We ran DFT-PBE on cubic CsPbCl3 in Pm-3m (-0.8% biaxial strain in the (001) plane) and found that its density is 4.003 g/cm³, its nearest-neighbor distance averaged over all atoms is 3.081 Å, its shortest Cs nearest-neighbour distance is 4.016 Å, its distance from Cs to its farthest first-shell neighbor is 4.038 Å and its out-of-plane strain normal to (001) is 0.271 %. As measured, unstrained CsPbCl3 (cubic perovskite, Pm-3m) has a density of 4.168 g/cm³ (323 K, X-ray density).